| Formula | Space group | System | Theory | Remark | Result |
|---|---|---|---|---|---|
| calcium- and zirconium-codoped wurtzite GaN, with 16.7% and 16.7% of cation sites occupied, respectively | - | (0001) film, -2% biaxial strain, one Ga32Ca8Zr8N48 SQS | DFT (LDA) | not checked against measurements | electromechanical coupling coefficient k_t² 3.0 % |
| monolayer CdCl2 on monolayer GaSe in antiparallel AbbA AcB stacking | - | stacking order: bottom → top, anions: uppercase, in-plane lattices: strained to match | rev-vdW-DF2 | not checked against measurements; sensitive to the choice of valence shells | E − E(AbbA BaC) 58.45 meV per unit cell; interlayer distance between facing atomic planes 3.743 Å |
| gas-phase oxidative addition of CH3OH to RuCl2(CO)2 to form RuH(CH3O)Cl2(CO)2 | - | - | ωB97X-D3(BJ) | - | Hirshfeld charge at the Ru center of the product 0.45 e |
| amorphous mixed oxide of indium, gallium and zinc in the atomic proportions 3:1:1 | - | O atom (neighbours Zn at 1.91 Å (which has 4 O), In at 2.04 Å (4 O), In at 2.11 Å (5 O); 2.33 Å from the defect) at an O vacancy (charge 0; the missing O was bonded to 2 In and 2 Zn; nearest metals Zn at 1.5 Å, In at 1.9 Å, In at 2.3 Å, Zn at 2.3 Å and Zn at 3.5 Å), broadened by 1 eV, energy scale aligned to the experimental peak of ZnO | r2SCAN with a full core hole | not checked against measurements; a learned potential made the glass; it may ionize in a larger cell | oxygen K-edge photoabsorption cross section at peak 1 of 3 1.00 Mb; O K-edge XANES peak height (absolute cross section, 2nd of 3 peaks) 0.50 Mb; peak absorption cross section σ_peak at the oxygen K edge (3rd peak out of 3) 0.44 Mb |
| initially adsorbate-free Mo(100) slab with Cl added at an areal density of 20.2 nm⁻² | - | recoil ejection of Cl from the surface, primary knock-on atom Cl, 2.27 Å deeper than the outermost atom, 1 Cl–Mo bond to the slab, directed along the normal toward vacuum, 0.79 nm² cell, 0 K | r2SCAN+rVV10 on r2SCAN geometries | the same calculation in r2SCAN missed its lab check on differences between elements' cohesive energies | unrelaxed binding energy of Cl (cost of removal as a neutral atom, all atoms fixed) 3.94 eV |
| m-ZrO2 | - | Ga–N complex (Ga_Zr–N_O), charge +3, spin 1/2, on the O site with 3 Zr at a mean 2.09 Å, about C1 symmetry, nucleus: O with 1 N at 1.29 Å and 2 Zr at 2.18 to 2.43 Å, 1.29 Å from the atom with the most spin | PBEsol on HSE06 geometries | - | isotropic ¹⁷O hyperfine constant A_iso -9.87 MHz; ¹⁷O dipolar hyperfine coupling T (A∥ = a_iso + 2T) -40.3 MHz; CQ(¹⁷O) -10.9 MHz; integrated spin magnetization in the atom's Voronoi volume 0.241 electrons |
| quartz (SiO2) | P3221, #154 | Al–Zr complex (Al_Si–Zr_Si), M_tot = 1 μ_B at q = 0, M_tot = 0 μ_B at q = -1 | DFT-r2SCAN | the pair isn't bound at some charges; from an extrapolated curve; such barriers missed their lab check, and real ones can be far lower | classical activation energy for electron capture at charge 0, from the CC diagram 2.28 eV; classical hole-capture energy barrier from the crossing of the configuration-coordinate curves, initial charge -1 0.03 eV; hole capture barrier from Marcus theory (initial charge state -1) 0.00 eV |
| Ta2O5 (amorphous, OH coverage 4.7 nm⁻²) | - | reaction O-H* + O-Hf(C5H5)(NMe2)2* → (O)2Hf(C5H5)(NMe2)* + HNMe2 (later ligand exchange; following O-H* + HfCp(NMe2)3 → O-Hf(C5H5)(NMe2)2* + HNMe2; the grafted Hf is bonded to one O of the surface), 1.27 nm² supercell | r2SCAN+rVV10 | one patch of a glass that a learned potential made; the starting surface has a lower form | change in outward dipole moment per cell from the pre-reaction to the post-reaction surface (any gaseous product removed) 0.04 e Å |
| gaseous P(NH2)(NHtBu) | - | name: amido(tert-butylamido)phosphorus | ωB97M-V//ωB97X-D3(BJ) | not checked against measurements | adiabatic ionization energy 5.45 eV |
| Ru_Ti at the coincidence-site interface between C54 TiSi2(001) and bcc-Ta(110) | - | one solute per 1.18 nm² of interface, 6:15 commensurate surface cells, twist angle 10.7°, in-plane strains of 1.6% and 0.2% in Ta, axes chosen so that a < b < c | DFT-r2SCAN | not checked against measurements; an idealized interface, with no sites tried inside the Ta; the conductor would break within itself first | E_seg^FS from substitutional bulk TiSi2 to the Ta fracture surface (negative = favorable) 0.85 eV |
| wurtzite AlN | P63mc | C on N's site next to Zr on Al's site, in its lowest form at each charge | DD-r2SCAN | not checked against measurements | relaxation volume of the defect with charge 0 11.7 Å3; dE_f/dε for biaxial strain in the (001) plane, tension positive, q = 0 -346 meV/%; strain derivative of the defect formation energy under uniaxial tension along [100], charge state 0 -123 meV/% |
| fluorinated monoclinic HfO2(-111), with 18.3 F per nm² | - | C atom (bonded to 3 H and C; one of 6 alike) of intact adsorbed SiH2(NHtBu)2, coverage 0.76 per nm² | HSE06 ΔSCF on r2SCAN+rVV10 geometries | not checked against measurements; the surface is metastable, as it has a lower form; a bond of the surface opens | core-level C 1s binding-energy shift (relative to C bonded to 3 H and C in gaseous SiH2(NHtBu)2) -0.17 eV |